Simulation summary

As measured, bulk MoC0.5 (alloy, β, hexagonal, P63/mmc) has a band gap of 0 eV (a metal, no gap). Calculations on the (010) surface of Mo2C (molybdenum hemicarbide) (No. 58) (7.8 Å slab) with optB88-vdW yield a calculated band gap of 0.00 eV. With PET-MAD-S 1.6 (machine-learned potential), we obtain for a 2D form of ScInSb6Se8Te4 a mixing enthalpy ΔH_mix with respect to ScSb3Se4Te2 and InSb3Se4Te2 in the same 2D structure of 2.380 meV/atom. With PBEsol, we obtain for Cu_V in MgV2O5 (No. 63) (site fraction 1/12) a total spin magnetic moment of the cell of 8 μ_B and a maximum atom-resolved spin moment of 0.715 μ_B. Calculations on the LiCrSe2 (11-20) surface (No. 166) (14.6 Å slab) with r²SCAN+rVV10 yield a maximum atom-resolved spin moment of 3.103 μ_B. Calculations on Ba_i⁰ in BaAu3Si (No. 107) (25-atom simulation cell, with respect to the elemental phases) with PBEsol yield an energy of formation of 2.24 eV. Calculations on TaNbN (No. 8) with r2SCAN yield an a-axis length of 5.299 Å, a length of lattice vector b of 9.180 Å, a lattice parameter c of 4.957 Å and a conventional unit cell angle β of 90.01 degrees. With PBEsol, we obtain for In substituting for Sn (site 2 of 2) in Hf3Sn2S5Se5 (P3m1) (1 in 6) (remark: doubtful: the moment doesn't fit the electron count, so bands are partly filled on this k-mesh) a total spin magnetic moment of the cell of 0.702 μ_B and a maximum atom-resolved spin moment of 0.189 μ_B. With SG4, we obtain for Pd3Te4 (No. 12) (remark: doubtful: it includes the strain energy of another functional's geometry) a formation energy of -0.37 eV per atom.